HfTi3V2Si4Ge2 (Pmm2, No. 25)
functional: PET-OMat-S (machine-learned potential)
remark: doubtful: the cell and its end members may not have kept one structure
energy of mixing ΔE_mix (reference states: Ti2VSi2Ge and Hf2VSi2Ge, both in space group Cmmm): 8.663 meV atom⁻¹